Computed values

PET-OMAD-S (machine-learned potential) gives the point defect In_{Ag} in Ag1 Ta8 (I4/mmm) (1/5 substitution) an energy of substitution of -0.39 eV. r2SCAN gives the point defect Au_{Pt} in Ag2 Cu3 Pt1 (Cm) (1/9 substitution) an a-axis length of 4.736 Å, a b of 2.734 Å, a length of lattice vector c of 13.30 Å, an average bond length at the dopant site (12 nearest neighbors) of 2.785 Å and a relative change in volume per atom of 0.410 %. PBEsol gives Na2IrO4 (C2/m) a volume of 12.0 Å³/atom. GAM gives a vanadium atom occupying a Nb lattice site in B2 Nb1 (P-3m1) (1/18 substitution) a DOS within ~0.4 eV of EF of 0.317 states/eV per atom.